DFT results

- MgTe [R-3m]: r2SCAN+rVV10 formation energy per atom -1.00 eV/atom; vs lab value: MgTe (wurtzite (B4), P63mc): formation enthalpy = -208 kJ/mol (298 K)